Formula, Space group, Case, Theory, Result
HfPb3O8, Immm, -, SCAN+rVV10, volume 13.5 Å³/atom
Mg3Zn2S3Se2, R3m, "-2.25% uniaxial deformation along [1-100], cell otherwise fixed", PBEsol, theoretical band gap 1.96 eV